Simulation summary

gas-phase dissociative ionization e⁻ + AlH(OSiMe3) → AlH⁺ + OSiMe3 + 2 e⁻ by ωB97M-V//ωB97X-D3(BJ) (remark: not checked against measurements) → thermodynamic threshold energy at 0 K 12.31 eV
tetragonal P42/nmc phase of Hf0.5Zr0.5O2 with Al (6.25% of cation sites) and Gd (6.25% of cation sites), charge-balanced by vacancies on 3.12% of the O sublattice, fully relaxed Hf14Zr14Al2Gd2O62 supercell, one special quasi-random structure by r²SCAN+rVV10 (remark: the tetragonal cell is distorted, and is tetragonal only on average) → average transverse effective charge Z*_T of Al 3.14 e, average transverse effective charge Z*_T of Hf 5.17 e, average transverse effective charge Z*_T of Zr 5.31 e, average transverse effective charge Z*_T of Gd 4.04 e, average transverse effective charge Z*_T of O -2.60 e
bare a-InGaZnO4 surface, surface Zn atom (bonded to 3 O, and to O of the adsorbate; 1.6 Å below the adsorbate-free surface's top heavy atom) beside intact adsorbed EtOH, surface concentration Γ = 0.86 nm⁻² by r²SCAN+rVV10 (remark: one small patch, and a learned potential made the glass) → minimum bond distance r_min(Zn–O) 1.90 Å, longest Zn-O bond distance 2.03 Å, zinc–oxygen bond distance to the adsorbate 2.01 Å
gaseous IrHCl2, name: dichlorohydridoiridium by ωB97M-V without VV10//ωB97X-D3(BJ) (remark: not checked against measurements) → isotropic static electronic polarizability 10.5 Å^3